{"formula": "UFe₂B₆", "sg": "Immm, #71", "xc": "r2SCAN meta-GGA", "V/N [Å³/atom]": 9}
{"formula": "RbK₅F₆", "sg": "C2/m, #12", "xc": "r2SCAN meta-GGA", "V/N [Å³/atom]": 19}
{"formula": "SrMnNiAs₂", "sg": "I4̄m2, #119", "xc": "r2SCAN meta-GGA", "V/N [Å³/atom]": 20}
{"formula": "Ba2As6O11", "sg": "P-1", "xc": "r2SCAN meta-GGA", "V/N [Å³/atom]": 17}
{"formula": "UNpFeIr", "sg": "F4̄3m, #216", "xc": "r2SCAN meta-GGA", "V/N [Å³/atom]": 17}
{"formula": "Nb₄Fe₂N", "sg": "Fd3̄m, #227", "xc": "r2SCAN meta-GGA", "V/N [Å³/atom]": 14}
{"formula": "LaY₂Ga₆", "sg": "P6/mmm, #191", "xc": "r2SCAN meta-GGA", "V/N [Å³/atom]": 22}
{"formula": "Sr3Te2O9", "sg": "P63/mmc", "xc": "r2SCAN meta-GGA", "V/N [Å³/atom]": 14}
{"formula": "La4FeZn3", "sg": "P4/mmm", "xc": "r2SCAN meta-GGA", "V/N [Å³/atom]": 26}
{"formula": "RbAgCO₃", "sg": "Ibca, #73", "xc": "r2SCAN meta-GGA", "V/N [Å³/atom]": 16}
{"formula": "CsRbAsH", "sg": "Cm, #8", "xc": "r²SCAN+rVV10", "V/N [Å³/atom]": 31}
{"formula": "Hf₂PSe₂", "sg": "R3̄m, #166", "xc": "r²SCAN+rVV10", "V/N [Å³/atom]": 22}
{"formula": "Cu2AgAu2Zn2", "sg": "C2/m", "xc": "r2SCAN meta-GGA", "V/N [Å³/atom]": 15}
{"formula": "Ca₃Ni₆Sb₄As₂", "sg": "Immm, #71", "xc": "r2SCAN meta-GGA", "V/N [Å³/atom]": 19}
{"formula": "Cs₃PuO₄(OH)₂·H₂O", "sg": "P2₁/c, #14", "xc": "r²SCAN+U", "V/N [Å³/atom]": 16}
{"formula": "La₈As₅P", "sg": "I4̄, #82", "xc": "r²SCAN+rVV10", "V/N [Å³/atom]": 27}